With DFT (r2SCAN), we obtain for D022 NbPd3 (I4/mmm) (-1.5% biaxial strain in the (110) plane) a calculated band gap Eg of 0.00 eV.